Compound, Space group, Case, Theory, Remark, Result
AuCu, Pm-3m, -, HSEsol, -, density of states within about 0.4 eV of the Fermi level 0.214 states/eV per atom
GeSiC(010), Cm, 5.0 Å film, optB88-vdW, doubtful: it includes the strain energy of another functional's geometry, surface energy 1.38 J/m2